Simulation summary

crystal & symmetry & case & theory & remark & result \\
\hline
Hg$_2$SeTe(110) & Pmn2$_1$, No. 31 & 8.0 Å thick & r²SCAN & - & theoretical E$_g$^dir 1.471 eV \\
BaCaSb & P4/nmm, No. 129 & - & r2SCAN-L & doubtful: it includes the strain energy of another functional's geometry & formation energy -0.96 eV atom⁻¹ \\
NpOSe(100) & P4/nmm, No. 129 & 9.5 Å thick & SOGGA & - & net magnetic moment μ 1.00 μB/atom \\
W5Ag & Cmmm & (010) surface, 13.9 Å film & WC & - & theoretical E$_{gap}$ 0.00 eV \\
Sc$_5$SbSe$_4$ & Immm, No. 71 & - & r²SCAN & - & cell parameter a 3.924 Å; lattice constant b 5.567 Å; lattice constant c 19.60 Å; volumetric mass density 5.139 g cm⁻³; mean nearest-neighbour distance 2.744 Å; minimum nearest-neighbour distance 2.725 Å \\
BaMgAu$_2$Zn & - & slab cut parallel to the (100) plane, ≈9 Å thick, Au → Ag substitution at the outermost Au sites & WC & - & electron work function 2.73 eV \\
Cu$_9$GaAl$_2$ & P4/mmm, No. 123 & - & r2SCAN+SOC & - & DOS within ~0.4 eV of E$_F$ 0.280 states/eV per atom \\
SrInP & Pnma & (100) surface, 7.4 Å film & GGA-PBEsol & - & theoretical E$_{gap}$ 0.00 eV \\
B$_8$As$_3$P$_5$ & Cm, No. 8 & - & GGA-PBEsol & - & volume 12.3 Å3/atom \\
Ti$_2$Ru$_2$NiAl & P3m1, No. 156 & - & GGA-PBEsol & - & DOS within ~0.4 eV of E$_F$ 0.734 states/eV per atom \\
Hf$_2$Ti$_4$In$_3$(100) & C2/m, No. 12 & 13.8 Å thick & r2SCAN+D3(BJ) & - & surface energy 2.06 J m⁻² \\
BaCu$_2$Al(10$\bar{1}$0) & R$\bar{3}$m, No. 166 & 7.4 Å thick & GGA-PBEsol & doubtful & DOS within ~0.2 eV of E$_F$ 0.550 states/eV per atom \\
Ca$_2$MnO$_4$ (dicalcium manganate) & Cmce, No. 64 & neutral vacancy on the Mn sublattice (VMn), 28-atom supercell, elemental reference states & GGA-PBEsol & not the ground state; doubtful: two programs disagree under PBEsol & defect formation energy 8.43 eV \\
La$_3$Y$_2$Au$_3$(001) & Immm, No. 71 & 10.9 Å thick & r²SCAN & - & electron work function 2.92 eV \\
Sc$_2$Pd$_3$Sn$_2$(11$\bar{2}$0) & R3m, No. 160 & 6.8 Å thick & HISS & - & theoretical E$_{gap}$ 0.00 eV \\
Bi$_3$Se$_4$ & R$\bar{3}$m, No. 166 & Bi-site Sn (SnBi) (site 2 of 2), 1 of 12 replaced & rVV10 & - & DOS within ~0.4 eV of E$_F$ 0.362 states/eV per atom \\
Sr4SbAs & P4/mmm & Y substituting for Sr, 1 in 16 & r2SCAN-L & doubtful: the average over energy may be far from the value at the Fermi level itself, and can even change the other way & DOS within ~0.4 eV of E$_F$ 0.540 states/eV per atom \\
NbPd$_8$(100) & I4/mmm, No. 139 & 16.5 Å thick & HSE & - & DOS within ~0.2 eV of E$_F$ 0.465 states/eV per atom \\
Al4SnGeTe2 & I-4 & - & MS2 & doubtful: it includes the strain energy of another functional's geometry & formation energy -0.19 eV atom⁻¹ \\
Ru2IrCo & P-6m2 & (11-20) surface, 6.7 Å film & r²SCAN & - & electron work function 4.49 eV \\
AuF$_2$ (gold difluoride) & Cmce, No. 64 & 2D form, 1L nanosheet & LDA & - & electron work function 6.36 eV \\
InGaSeTe & P3m1, No. 156 & 2D form, 1L nanosheet & HISS & doubtful & CBM depth below vacuum 4.52 eV \\
CsCl-type LaTl & Pm-3m & (110) surface, 8.3 Å film & HSE & - & DOS within ~0.2 eV of E$_F$ 1.190 states/eV per atom \\
RhSbS & P213 & (001) surface, 6.0 Å film & HSE & - & surface energy 1.00 J m⁻² \\